## Ba4ZrTiSn2O12 (space group I4/mmm)
DFT (PBEsol) results
ΔHf: -2.82 eV/atom

## GeSiO4 (space group Cmmm)
PBE+D3 results
ΔHf: -2.08 eV/atom

## orthorhombic TiNiSi (space group Pnma)
DFT (LDA) results
ΔHf: -0.90 eV/atom

## Cs3RbSe6 (space group Cm)
DFT (PBE) results
ΔHf: -0.83 eV/atom

## SiGe3N4O2 (space group P1)
MACE-MPA-0+D3(BJ) (machine-learned potential) results
ΔHf: -0.97 eV/atom

## calcite CaCO3 (space group R-3c)
MACE-MPA-0 (machine-learned potential) results
ΔHf: -2.46 eV/atom
measured: formation enthalpy = -1207 kJ/mol (marble (calcite), 298 K)

## alpha-PbO2-type SnO2 (space group Pbcn)
DFT (PBE) results
ΔHf: -1.62 eV/atom
measured: SnO2 (tetragonal, P42/mnm): formation enthalpy = -577.6 kJ/mol (298.15 K)

## Li3TlSe3 (space group Pm-3m)
DFT (PBE) results
ΔHf: -0.70 eV/atom